Computed values

- La4Mn3FeSi4 (space group Pmm2), -3% biaxial strain in the (001) plane: DFT (PBEsol) average DOS within approximately ±0.4 eV of the Fermi level 0.827 states/eV per atom, near-E_F spin polarization -31.13 %, maximum atom-resolved spin moment 1.847 Bohr magnetons, elastic strain energy 12.48 meV/atom, average in-plane stress (σ_xx + σ_yy)/2 (tensile > 0) -3.568 GPa
- Hf4Co7Ge6 (space group Im-3m), -0.75% biaxial strain in the (110) plane: rev-vdW-DF2 average DOS within approximately ±0.4 eV of the Fermi level 0.473 states/eV per atom
- Mo3VS8 (space group Imm2), +3% shear strain between [100] and [001]: PBE+D3(BJ) average DOS within approximately ±0.4 eV of the Fermi level 0.244 states/eV per atom, elastic strain energy 4.017 meV/atom, shear stress τ 2.522 GPa
- TaTiN2 (space group P-6m2): DFT (PBE) average DOS within approximately ±0.4 eV of the Fermi level 0.406 states/eV per atom, near-E_F spin polarization -22.16 %, maximum atom-resolved spin moment 0.420 Bohr magnetons, energy difference ΔE with respect to the Imm2 arrangement having 62% dissimilar-atom pairs -17.42 meV/atom
- ScNbFe4 (space group P-6m2), at 2.5 GPa: DFT (r2SCAN) average DOS within approximately ±0.4 eV of the Fermi level 0.601 states/eV per atom, near-E_F spin polarization 6.08 %, maximum atom-resolved spin moment 2.398 Bohr magnetons
- CoNiGeSi (space group Pm), +1% biaxial strain in the (001) plane: DFT (LDA) average DOS within approximately ±0.4 eV of the Fermi level 0.386 states/eV per atom, elastic strain energy 2.305 meV/atom, average in-plane stress (σ_xx + σ_yy)/2 (tensile > 0) 2.998 GPa
- CoAl (space group R-3m), spins alternating (11-20) planes: DFT (LDA) average DOS within approximately ±0.4 eV of the Fermi level 1.116 states/eV per atom, maximum atom-resolved spin moment 0.000 Bohr magnetons
- TaSe2 (tantalum diselenide) (space group Pa-3): optB88-vdW average DOS within approximately ±0.4 eV of the Fermi level 1.029 states/eV per atom, G_VRH 37.62 GPa, VRH-averaged elastic modulus E 100.9 GPa, energy relative to the 2H phase 453.8 meV/atom, Poisson's ratio ν_H in the Hill approximation 0.341, polycrystalline longitudinal sound velocity 4.277 km/s
- Au2CuSn3 (space group Cm), -2% biaxial strain in the (010) plane: DFT (PBEsol) (remark: doubtful) average DOS within approximately ±0.4 eV of the Fermi level 0.363 states/eV per atom
- TiHf2NbO8 (space group Cmm2): optB88-vdW average DOS within approximately ±0.4 eV of the Fermi level 0.402 states/eV per atom, near-E_F spin polarization 50.69 %, maximum atom-resolved spin moment 0.430 Bohr magnetons
- PtMnO2 (space group P4/mmm): DFT (PBE) average DOS within approximately ±0.4 eV of the Fermi level 0.381 states/eV per atom, maximum atom-resolved spin moment 4.419 Bohr magnetons
- HfNbN2 (space group Imma), at 5 GPa: DFT (PBEsol) average DOS within approximately ±0.4 eV of the Fermi level 0.359 states/eV per atom